Within HSE06, Hf_Al-V_Al in theta-Al2O3 (most stable geometry for each charge state) (remark: the spin is unsure; the supercell may bias an open shell's anisotropy; not checked against measurements) is found to have an algebraically smallest eigenvalue of Pij, the elastic dipole tensor, in the 0 charge state (positive if the crystal expands) of -2.5 eV, an intermediate eigenvalue of the elastic dipole tensor in charge state 0 (positive for lattice expansion) of 3.4 eV and a maximum eigenvalue of the elastic dipole tensor Pij for q = 0 (positive = expansive) of 19.6 eV.

Be_Si-H_i in 4H-CSi (most stable geometry for each charge state) was studied in r2SCAN (remark: not checked against measurements), where its lowest of the three principal elastic dipole components, charge -1, Fermi level pinned to the VBM (positive = lattice dilation) equals -0.8 eV, its P2 (principal elastic dipole components ordered P1 ≤ P2 ≤ P3, positive = expansive), q = -1, EF = E_VBM equals -0.8 eV and its most positive principal value of the elastic dipole tensor for charge state -1, Fermi level pinned at the VBM (positive for an expansive defect) equals 13.2 eV.

Within r2SCAN, W_i in monoclinic HfO2 (most stable geometry for each charge state) (remark: not checked against measurements) is found to have a lowest of the three principal elastic dipole components, charge +2, Fermi level pinned to the VBM (positive = lattice dilation) of 9.1 eV, a P2 (principal elastic dipole components ordered P1 ≤ P2 ≤ P3, positive = expansive), q = +2, EF = E_VBM of 20.7 eV and a most positive principal value of the elastic dipole tensor for charge state +2, Fermi level pinned at the VBM (positive for an expansive defect) of 23.3 eV.

Within DD-r2SCAN, C_O-Li_i in quartz (O2Si) [P3221] (most stable geometry for each charge state) (remark: the supercell may bias an open shell's anisotropy; not checked against measurements) is found to have an algebraically smallest eigenvalue of Pij, the elastic dipole tensor, in the 0 charge state (positive if the crystal expands) of -2.1 eV, an intermediate eigenvalue of the elastic dipole tensor in charge state 0 (positive for lattice expansion) of 4.4 eV and a maximum eigenvalue of the elastic dipole tensor Pij for q = 0 (positive = expansive) of 5.6 eV.